| Crystal | Space group | System | Theory | Average volume per atom [Å³/atom] |
|---|---|---|---|---|
| yttrium pentaphosphide (YP5) | P2_1/m | +0.8% uniaxial strain along [010] | HSE06 | 20.3 |